Calculations on PbSiO₄ (No. 82) with DFT-r2SCAN yield a cell volume per atom of 17.9 Å^3/atom.